| Compound | Space group | Functional | Intrinsic thermopower at 600 K with a scattering rate proportional to the density of states [uV/K] | Intrinsic thermopower at 900 K with a scattering rate proportional to the density of states [uV/K] |
|---|---|---|---|---|
| SrZrN₂ | R3̄m | HSE06 + spin-orbit coupling | -378 | -365 |